Computed values

Q: What does HSE06-D3(BJ)//r2SCAN+rVV10 with a ωB97M-V cluster correction give for the reaction O-Ti(C5H5)(NMe2)2* + NH3 → O-Ti(C5H5)(NH2)(NMe2)* + HNMe2 (co-reactant's ligand exchange; following O-H* + TiCp(NMe2)3 → O-Ti(C5H5)(NMe2)2* + HNMe2; the grafted Ti is bonded to one O of the surface) on α-cristobalite SiO2(101) with a single-silanol density of 4.9 nm⁻² (simulation cell of area 1.63 nm²) (remark: not checked against measurements)?
A: The E_ads before reaction (negative = bound) is -0.74 eV, the E(separated products) − E(separated reactants) is 0.15 eV, the reaction energy from isolated reactants to adsorbed products (before desorption) is -0.11 eV and the desorption energy of the gaseous byproduct is 0.26 eV.